* InAlP2 (P3m1), +2% uniaxial strain along [1-100]: GFN1-xTB (tight binding) ΔE vs. the undeformed cell 2.307 meV atom⁻¹, longitudinal stress in uniaxial tension (+) or compression (−) 1.565 GPa
* kotulskite (PdTe) (P63/mmc): DFT (r2SCAN) length of lattice vector a 4.184 Å, c lattice constant 5.738 Å, density ρ 8.935 g/cm³, average nearest-neighbor distance 2.809 Å [expt.: a = 4.152, c = 5.67 Å (NiAs type), density = 9.18 g/cm³ (kotulskite, nickeline type)]
* GaAl6N7 (R3m): DFT (PBEsol) hole conductivity effective mass (directional harmonic mean) 0.724 m_e
* 2H-CuGaO2 (P63/mmc): r2SCAN+D3(BJ) lowest zone-center optical phonon frequency (negative if imaginary) 51.75 cm-1, mean high-frequency relative permittivity 5.491, orientationally averaged refractive index in the long-wavelength limit 2.343
* NbWMo2 (P2/m), +1% biaxial strain in the (001) plane: revTPSS calculated band gap 0.00 eV
* ordered Mg0.5Hg0.5Se0.5Te0.5 (R3m): SevenNet-0 (machine-learned potential) mean atomic volume 31.8 Å³ per atom
* zinc-blende CdS (F-43m), at 2 GPa: GW (G0W0@PBE) calculated Eg (direct) 2.230 eV [expt.: CdS (cubic, F-43m) at ambient pressure: band gap = 2.48 eV]
* Sc5In2N7 (C2/m): MACE-MPA-0 (machine-learned potential) mean atomic volume 11.8 Å³ per atom
* ordered Mg0.5Zn0.5O (R3m): PET-OMat-S (machine-learned potential) mean atomic volume 12.3 Å³ per atom
* ordered MoS1.5Se0.5, atomically thin sheet: DFT (PBE) (remark: doubtful) ionization potential 5.54 eV
* GeSi11 (Cm), +2.4% biaxial strain in the (001) plane: GFN1-xTB (tight binding) mean atomic volume 22.8 Å³ per atom
* InGaAlN3 (Cm), Cm order with 71% unlike pairs: HSE06@PBE calculated band gap 2.42 eV
* Na6ZnGe2 (C2/m): DFT (r2SCAN) mean density of states in a window of roughly ±0.2 eV centred on EF 0.042 states/eV per atom
* TiSiC2 (Pm): DFT (PBE) length of lattice vector a 5.678 Å, unit cell dimension b 3.212 Å, c lattice constant 12.97 Å, density ρ 3.510 g/cm³, average nearest-neighbor distance 1.935 Å, conventional unit cell angle β 90.41 °
* β′-molybdenum trioxide, +0.5% biaxial strain in the (001) plane: DFT (r2SCAN) ΔE vs. the undeformed cell 0.227 meV atom⁻¹, average in-plane stress (σxx + σyy)/2 (tensile > 0) 0.529 GPa
* Sc5B2N7 (C2/m): MACE-MPA-0 (machine-learned potential) mean atomic volume 11.2 Å³ per atom